Simulation summary

Sn on Zn's site with added H near the interface of amorphous Al2O3 on amorphous InGaZn4O7, 0.3 Å into the amorphous InGaZn4O7 from interface 1 / HSE06 (remark: one site in one model) / net spin polarization N↑ − N↓ in charge state +2 1 Bohr magnetons / largest atomic Hirshfeld spin population, on Sn, charge state +2 0.40 Bohr magnetons
surface reaction CHC(ads) → CH(ads) + C(ads) on iodine-covered Rh(111) (4.0 I atoms/nm²), supercell area of 1.01 nm² / optB88-vdW//rev-vdW-DF2 (remark: the same calculation in rev-vdW-DF2 missed its lab check on clean surfaces' barriers; the saddle has no imaginary mode on a rigid slab; the barrier may be too low, as DFT didn't follow the whole path) / barrier height from the adsorbed reactant to the transition state 0.83 eV / reverse activation barrier from the separately adsorbed products 1.19 eV / transition-state destabilization relative to the clean surface, both energies referenced to the gas (positive = less stable) 0.58 eV
α-tellurium(IV) oxide, point defect Cr_Te / r2SCAN with HSE06 band edges (remark: less sure for a partly filled d or f shell; the host's gap may be too narrow; this method missed its lab check) / E(−/2−) - E_VBM 3.26 eV / E_CBM - E(−/2−) 0.90 eV
amorphous indium zinc oxide with an atomic In:Zn ratio of 1:1, O atom (bonded to 1 In and 3 Zn; 3.42 Å from the defect) at interstitial H (charge -1; as a hydroxyl; nearest metals Zn at 2.4 Å, Zn at 2.4 Å, Zn at 2.5 Å, In at 2.7 Å and In at 3.0 Å) / r²SCAN (remark: not checked against measurements; a learned potential made the glass; it may ionize in a larger cell; metals trap two of the electrons, and in HSE06 such forms are almost never as stable as charge +1; without the cell's charged background, about 0.2 eV higher per unit of positive charge; with the core hole its sign may differ) / initial-state O 1s binding energy relative to the average for oxygen in the defect-free film -0.36 eV / initial-state O 1s core-level binding energy shift relative to the same atom in the defect-free structure -0.13 eV
gaseous Ga(OH2)⁻, triplet, in loosely held pieces, anion of: aquagallium / r2SCAN-D4//ωB97X-D3(BJ) (remark: the singlet is spin-contaminated, so the true gap is probably about twice this) / singlet energy relative to the triplet (without ZPE) 0.10 eV
H at the fcc Cu Σ13 (510)[001] symmetric tilt boundary, solute coverage of one atom per 0.98 nm² / r²SCAN (remark: this method missed its lab check) / lowest segregation energy, referenced to an interstitial site in bulk Cu (negative values favour segregation) -0.29 eV
gaseous tetrakis(tert-butoxo)hafnium (Hf(OtBu)4), C atom (bonded to O and 3 C; one of 4 alike), single molecule in vacuum / r2SCAN on r2SCAN+rVV10 geometries / ground-state Bader charge of C 0.60 e / Bader charge of C with the core hole (hole charge included) -0.49 e
the gas-phase reaction CoCp(CO)(OH2) → CoCp(OH2) + CO / PBE0-D3(BJ) (remark: a ground state's spin is unsure) / Co-L bond length in the reactant (L = leaving ligand, bound through C) 1.779 Å / Wiberg-Mayer bond order to the leaving group (total) 0.97 / relaxed stretching force constant of the bond being broken 280 N/m / q_Bader(leaving ligand) in the reactant -0.29 e / electronic dissociation energy to unrelaxed fragments 201 kJ/mol
amorphous 1:1:2 indium-gallium-zinc oxide, In atom (bonded to 5 O; 2.95 Å from the defect) at an O vacancy holding two H (charge 0; as two H on metals; the missing O was bonded to 1 In and 3 Zn; nearest metals Zn at 1.8 Å, In at 2.1 Å, Zn at 2.1 Å, Zn at 2.6 Å and Zn at 3.5 Å) / r²SCAN (remark: such values missed their lab check, which had only other elements; a learned potential made the glass) / indium-115 quadrupolar coupling C_Q 245 MHz / asymmetry parameter η of the electric field gradient tensor 0.64
wurtzite AlN with 4.17% of the anions replaced by As, unstrained Al48N46As2 supercell / r2SCAN+rVV10 / volume per cation 21.47 Å³ / ratio of lattice constants c/a 1.601 / average internal parameter u 0.3822
interstitial O in a non-crystalline In-Ga-Zn mixed oxide (In:Ga:Zn = 3:1:1 by moles of metal), at a site where it rests at charge 0 as a peroxide ion, with O bonded to Zn at 1.96 Å, In at 2.22 Å, In at 2.26 Å, and O bonded to Ga at 2.03 Å, Zn at 2.05 Å, In at 2.59 Å, Fermi level at the conduction band minimum, against ½O2 / DD-PBE0 (remark: a learned potential made the glass; not checked against measurements, and a related check on crystals missed; a single hole may be bound too weakly; one site in one model; a lower form of another sort isn't counted) / formation energy in charge state -1 0.07 eV
amorphous 1:1:4 indium-gallium-zinc oxide, O atom (bonded to 4 Zn; 3.56 Å from the defect) at an O vacancy holding one H (charge +1; as H on metal; the missing O was bonded to 4 Zn; nearest metals Zn at 2.1 Å, Zn at 2.3 Å, Zn at 2.4 Å, Zn at 2.6 Å and Zn at 3.3 Å) / HSE06 on r2SCAN geometries (remark: such values missed their lab check; a learned potential made the glass; includes a lasting rearrangement of the glass) / ¹⁷O NMR quadrupolar coupling parameter C_Q -2.19 MHz